crystal, space group, case, method, remark, result
hexagonal Ta₂Ni₃Ga, #194, -, r2SCAN+rVV10, -, bulk elastic modulus 224 GPa
orthorhombic LiNiSnO₄, #74, (1 0 3)-oriented surface, r2SCAN, may be polar, E_surf 1.29 J/m2
calcite-type InBO₃, -, Ag on the In site (Ag_In), "the study of a defect (r2SCAN, against HSE06's band edges)", -, ΔH_f of the defect at E_F = E_VBM + E_g/2 in its most favorable growth limit 2.08 eV
tetragonal Sc₅ZrCo₄, #123, -, r2SCAN, -, largest atom-resolved magnetic moment 1.42 Bohr magnetons; magnetic polarization J 0.20 T; magnitude of the spin polarization at the Fermi level 63 %; energy of the lowest non-ferromagnetic order relative to the ferromagnetic state 34 meV per magnetic atom